First-principles data

At the r2SCAN+rVV10 level, CaSb₂P [No. 99] shows a calculated bandgap of 0.00 eV.

At the r2SCAN+rVV10 level, Sr₂Pt₂Bi [No. 15] shows a nearest-neighbour Pt–Pt distance of 2.65 Å, a minimum Pt–Bi interatomic distance of 2.80 Å and a minimum Sr–Pt interatomic distance of 3.15 Å.

According to DFT (r2SCAN), Y3Ni2Ag [P4/mmm] has an imaginary part of the interband dielectric function at 3 eV of 8.0 and an imaginary part of the interband dielectric function at 5 eV of 9.1.

According to r2SCAN+rVV10, C₁₃H₁₄N₄O₄ [No. 2] has an electron band mass of 8.60 m_0.

At the r2SCAN+rVV10 level, FeGeAsO [No. 129] (remark: elastically unstable) shows a density ρ of 4.84 g/cm^3.

At the DFT (r2SCAN) level, AgIn₂Sn [No. 164] shows a N_4d(EF) of Ag in states/(eV·Ag atom) of 0.067, a N_5s(EF) of In in states/(eV·In atom) of 0.13, a N_5p(EF) of In in states/(eV·In atom) of 0.37, a N_5s(EF) of Sn in states/(eV·Sn atom) of 0.086 and a N_5p(EF) of Sn in states/(eV·Sn atom) of 0.44.

At the hybrid DFT (HSE06) level, ordered TiI₁.₅Br₀.₅ [No. 31] shows a largest sphere-integrated Ti moment magnitude of 1.62 μ_B.

According to DFT (r2SCAN), Ti5TaC6 [C2/m] has a mean Bader atomic volume of titanium of 7.8 Å^3, a mean Bader atomic volume of tantalum of 10.4 Å^3 and a mean Bader atomic volume of carbon of 12.4 Å^3.

At the DFT (r2SCAN) level, Pd9In2Te [P4/mmm] shows a density of electronic states at εF of 0.48 per eV per atom.

At the r2SCAN+rVV10 level, BaZnGeSe₄ [No. 40] shows a magnitude of the Zn quadrupole coupling constant of 4.66 MHz, a highest-frequency Zn NQR line of 1.36 MHz, an EFG tensor eigenvalue Vzz for Ge of -0.85 ×10²¹ V/m², a ηQ(Ge) of 0.50, a magnitude of the Ge quadrupole coupling constant of 4.01 MHz and a highest-frequency Ge NQR line of 0.654 MHz.

According to DFT (r2SCAN), Ti₂RuRh [No. 225] has an average Bader charge of Ti of 1.44 e, an average Bader charge of Ru of -1.41 e and an average Bader charge of Rh of -1.47 e.

At the r2SCAN+rVV10 level, Tb₆CoTe₂ [No. 26] shows a mean atomic volume of 26.2 Å3/atom.

At the DFT (r2SCAN) level, V₃NiAl [No. 11] shows a C46 of 21.2 GPa.

At the r2SCAN+rVV10 level, Na₂Sm₂PaS₆ [No. 12] shows a formation energy from the elements of -2.02 eV atom⁻¹.

According to DFT (r2SCAN), LiGaH3 [P21/c] has an average Bader charge of Li of 0.90 e, an average Bader charge of Ga of 0.70 e and an average Bader charge of H of -0.53 e.

At the r2SCAN shifted to the HSE06 gap level, SrMgPH [No. 166] shows a refractive index extrapolated to infinite wavelength of 2.34, a high-frequency dielectric constant of 5.47, a n(589 nm) of 2.52, a Δn(λ → ∞) of 0.052, a birefringence (λ = 589 nm) of 0.084 and an optical absorption edge at 1 μm⁻¹ (direct transitions only) of 3.07 eV.

According to DFT (r2SCAN), BaCdGaF7 [C2/c] has a number of 5p electrons per barium atom in filled states of 5.9, a mean energy of the filled barium 5p states measured from the valence band edge of -8.79 eV, a number of 4d electrons per cadmium atom in filled states of 10, a mean energy of the filled cadmium 4d states measured from the valence band edge of -4.60 eV, a number of 4s electrons per gallium atom in filled states of 0.4 and a mean energy of the filled gallium 4s states measured from the valence band edge of -5.15 eV.

According to r2SCAN+rVV10, Rb₁₂KO₇ [No. 148] has a mean Bader atomic volume of rubidium of 31.4 Å^3, a mean Bader atomic volume of potassium of 22.0 Å^3 and a mean Bader atomic volume of oxygen of 23.2 Å^3.

At the DFT (r2SCAN) level, Co₂Ge [No. 129] shows an imaginary part of the interband dielectric function at 3 eV of 11 and an imaginary part of the interband dielectric function at 5 eV of 9.2.

At the r2SCAN+rVV10 level, Y₆C₂Bi₃ [No. 139] shows a centroid of the occupied Bi 6p PDOS (EF = 0) of -2.97 eV.

At the DFT (r2SCAN) level, Pd₆AuZn₂ [No. 136] shows a compression modulus of 168 GPa.

At the DFT (r2SCAN) level, Hf₃Ni₂IrGa₃ [No. 189] shows a D(EF) with spin-orbit interaction of 0.46 per eV per atom.

At the r2SCAN+U level, pyroxene CaNiGe₂O₆ shows a number of 2p electrons per oxygen atom in filled states of 5.1 and a mean energy of the filled oxygen 2p states measured from the valence band edge of -2.92 eV.

At the DFT (r2SCAN) level, Nb₄SiC₂S [No. 187] shows a CIELAB lightness L* of 79, a CIELAB a* of 3, a colour coordinate b* of 5 and a CIE 1976 a,b chroma of 6.

According to hybrid DFT (HSE06), Sr₂Ge [No. 225] has a calculated bandgap of 0.76 eV.

According to DFT (r2SCAN), CaFe4Ge6 [I-42m] has a formation energy from the elements of -0.06 eV atom⁻¹.

At the DFT (r2SCAN) level, SrIn2Sn2 [I4/mmm] shows a density of electronic states at εF of 0.36 per eV per atom.

At the r2SCAN+rVV10 shifted to the HSE06 gap level, C24H38Cu4I6N4O4 [P-1] shows a refractive index at 589 nm in a direction 38° from the a axis of 1.81, a refractive index n for 589 nm light polarised at 38° to the c axis of 1.91 and an index of refraction at 589 nm along a principal axis tilted 35° from b of 1.97.

At the DFT (r2SCAN) level, Ta₃Nb₄Mo₄ [No. 12] shows an unscreened plasma energy of the conduction electrons of 6.13 eV, a minimum principal-axis bare plasma energy ħω_p,min of 5.65 eV, a lowest plasmon energy of 10.68 eV, a −Re(ε)/Im(ε) at a wavelength of 633 nm of 0.20, an absorptance averaged over the solar spectrum in the opaque limit of 32 % and a visible light transmittance of a 10 nm film of 17 %.

According to r2SCAN shifted to the HSE06 gap+SOC, Al₂BiAs [No. 122] has an ordinary-ray index of refraction at a wavelength of 589 nm of 4.18 and a refractive index at 589 nm for light polarized along c of 4.21.

At the r2SCAN+SOC level, CaCu₂S₂ [No. 141] shows a valence-band spin-splitting energy of 0.00 meV, a valence-band spin-splitting coefficient α of 0.00 eV Å, a conduction band spin-splitting energy of 0.00 meV and a spin-splitting parameter α of the conduction band of 0.00 eV Å.

At the DFT (r2SCAN) level, Er₂Mg [No. 139] shows a volume-normalized absorption cross section of a small nanosphere in water (400–700 nm) of 17 μm²/μm³ and a volume-normalized absorption cross section of a small nanosphere in water (700–1350 nm) of 6.6 μm²/μm³.